Calculated properties

Q: What does r²SCAN+D4 give for In2Sb2SeSTe4 (Cm)?
A: The average electron effective mass is 0.24 m_0.

Task: estimate the r²SCAN result for LiSrCuF6 (P312) (+2.25% uniaxial strain along [1-100]).
Answer: net spin moment 0.22 μB per atom